DFT results

Crystal	Space group	Case	Method	Remark	Result
monoclinic HfO2	P21/c	vacancy of Hf next to a vacancy of O, charge -1, spin 1/2, on the O site with 3 Hf at a mean 2.08 Å, about C1 symmetry, nucleus: O with 2 Hf at 1.93 to 1.98 Å, 2.79 Å from the atom with the most spin	HSE06	this charge is never the stable one	¹⁷O Fermi contact term -9.78 MHz; A_dip(¹⁷O) (A∥ = A_iso + 2A_dip) -5.58 MHz; nuclear quadrupole coupling constant of ¹⁷O 1.27 MHz; asymmetry parameter η 0.33; Voronoi spin population of the atom 0.031 electrons; net s-electron spin within the atom's projector augmented-wave sphere 0.001 electrons
α-quartz SiO₂	P3₂21	substitutional S impurity at the O site (S_O), charge +1, spin 1/2, about C1 symmetry, nucleus: O with 2 Si at 1.59 to 1.64 Å, 2.9 Å from the atom with the most spin	HSE06	-	¹⁷O Fermi contact term -1.74 MHz; A_dip(¹⁷O) (A∥ = A_iso + 2A_dip) -4.72 MHz; nuclear quadrupole coupling constant of ¹⁷O -5.30 MHz; asymmetry parameter η 0.24; Voronoi spin population of the atom 0.026 electrons; l = 1 component of the spin population in the atom's PAW sphere 0.021 electrons
rock-salt MgO	-	substitutional N impurity at the O site (N_O), charge +2, spin 1/2, about C2v symmetry, nucleus: O with 1 N at 1.46 Å and 4 Mg at 1.98 to 2.29 Å, 1.46 Å from the atom with the most spin	r2SCAN on HSE06 geometries	this charge is never the stable one; in a test radical the isotropic part was over 25% off the all-electron value	¹⁷O Fermi contact term -21.8 MHz; A_dip(¹⁷O) (A∥ = A_iso + 2A_dip) -22.8 MHz
HfZrO₄	Pc	substitutional C impurity at the O site (C_O), polar orthorhombic phase, Hf and Zr in alternate (001) planes, charge -1, spin 1/2, on the O site with 2 Hf and 2 Zr at a mean 2.19 Å, about C1 symmetry, nucleus: O with 2 Zr at 2.13 to 2.25 Å and 2 Hf at 2.15 to 2.27 Å, 2.53 Å from the atom with the most spin	DD-PBE0 on HSE06 geometries	this charge is never the stable one	¹⁷O Fermi contact term -32.3 MHz; A_dip(¹⁷O) (A∥ = A_iso + 2A_dip) -10.4 MHz; nuclear quadrupole coupling constant of ¹⁷O -1.19 MHz; Voronoi spin population of the atom 0.067 electrons
monoclinic ZrO2	P21/c	interstitial N, charge 0, spin 1/2, about C1 symmetry, nucleus: O with 3 Zr at 2.05 to 2.17 Å, 2.52 Å from the atom with the most spin	PBEsol on HSE06 geometries	this charge is never the stable one	¹⁷O Fermi contact term -11.0 MHz; A_dip(¹⁷O) (A∥ = A_iso + 2A_dip) -9.62 MHz; nuclear quadrupole coupling constant of ¹⁷O -0.66 MHz; Voronoi spin population of the atom 0.060 electrons
alpha-Al₂O₃	R3̄c	Al vacancy (V_Al), charge +2, spin 3/2, about C1 symmetry, nucleus: O with 4 Al at 1.86 to 2.06 Å, 2.29 Å from the atom with the most spin	HSE06	a lower, rearranged state exists; the state is in doubt	¹⁷O Fermi contact term -11.4 MHz; A_dip(¹⁷O) (A∥ = A_iso + 2A_dip) -8.50 MHz; nuclear quadrupole coupling constant of ¹⁷O 3.45 MHz; asymmetry parameter η 0.78; Voronoi spin population of the atom 0.146 electrons; net s-electron spin within the atom's projector augmented-wave sphere 0.005 electrons
wurtzite ZnO	P63mc	Sn on Zn's site next to a vacancy of Zn, charge +2, spin 1, about Cs symmetry, nucleus: O with 3 Zn at 2.00 to 2.02 Å, with the most spin, mean of 2 alike	PBEsol on HSE06 geometries	-	¹⁷O Fermi contact term -8.67 MHz; A_dip(¹⁷O) (A∥ = A_iso + 2A_dip) -28.6 MHz; nuclear quadrupole coupling constant of ¹⁷O -3.15 MHz; Voronoi spin population of the atom 0.434 electrons
bixbyite In₂O₃	-	In vacancy complexed with a substitutional F impurity at the O site (V_In–F_O), charge -1, spin 1/2, on the In site with 6 O at a mean 2.19 Å, about C1 symmetry, nucleus: O with 4 In at 2.17 to 2.26 Å, 2.66 Å from the atom with the most spin	r2SCAN on HSE06 geometries	this charge is never the stable one; in a test radical the isotropic part was over 25% off the all-electron value	¹⁷O Fermi contact term -15.4 MHz; A_dip(¹⁷O) (A∥ = A_iso + 2A_dip) -15.0 MHz
InGaZnO₄	P2/m	O self-interstitial complexed with a Ga antisite on the Zn site (Oᵢ–Ga_Zn), Ga and Zn ordered in rows, charge 0, spin 1/2, about C1 symmetry, nucleus: O with 2 Ga at 1.81 to 1.91 Å and 1 Zn at 2.13 Å, 2.09 Å from the atom with the most spin	PBEsol on HSE06 geometries	this charge is never the stable one	¹⁷O Fermi contact term -65.5 MHz; A_dip(¹⁷O) (A∥ = A_iso + 2A_dip) -60.4 MHz; nuclear quadrupole coupling constant of ¹⁷O -4.51 MHz; Voronoi spin population of the atom 0.378 electrons
rutile GeO2	P42/mnm	vacancy of Ge, charge 0, spin 1, about Cs symmetry, nucleus: O with 2 Ge at 1.78 Å, 2.21 Å from the atom with the most spin, mean of 2 alike	DD-PBE0 on HSE06 geometries	a lower, rearranged state exists; the state is in doubt; the ground state is unsure	¹⁷O Fermi contact term -27.3 MHz; A_dip(¹⁷O) (A∥ = A_iso + 2A_dip) -6.72 MHz; nuclear quadrupole coupling constant of ¹⁷O 6.85 MHz; Voronoi spin population of the atom 0.083 electrons
beta-Si₃N₄	P6₃/m	substitutional P impurity at the Si site complexed with a substitutional O impurity at the N site (P_Si–O_N), charge -1, spin 1/2, on the N site with 3 Si at a mean 1.73 Å, about C1 symmetry, nucleus: O with 2 Si at 1.63 Å, part of the defect, 3.57 Å from the atom with the most spin	r2SCAN on HSE06 geometries	this charge is never the stable one; in a test radical the isotropic part was over 25% off the all-electron value	¹⁷O Fermi contact term -0.72 MHz; A_dip(¹⁷O) (A∥ = A_iso + 2A_dip) -0.20 MHz
monoclinic Ga₂O₃	-	O self-interstitial complexed with a substitutional Al impurity at the Ga site (Oᵢ–Al_Ga), charge +1, spin 1/2, on the Ga site with 6 O at a mean 2.00 Å, about C1 symmetry, nucleus: O with 1 O at 1.31 Å and 2 Ga at 2.06 Å, part of the defect, 1.31 Å from the atom with the most spin	PBEsol on HSE06 geometries	-	¹⁷O Fermi contact term -21.3 MHz; A_dip(¹⁷O) (A∥ = A_iso + 2A_dip) -66.6 MHz; nuclear quadrupole coupling constant of ¹⁷O -12.7 MHz; Voronoi spin population of the atom 0.377 electrons
HfSiO4	I41/amd	N on O's site next to a vacancy of O, charge +2, spin 1/2, about Cs symmetry, nucleus: O with 1 Si at 1.63 Å and 2 Hf at 2.13 to 2.28 Å, 2.9 Å from the atom with the most spin, mean of 2 alike	PBEsol on HSE06 geometries	-	¹⁷O Fermi contact term -1.03 MHz; A_dip(¹⁷O) (A∥ = A_iso + 2A_dip) -2.78 MHz; nuclear quadrupole coupling constant of ¹⁷O -2.79 MHz; Voronoi spin population of the atom 0.015 electrons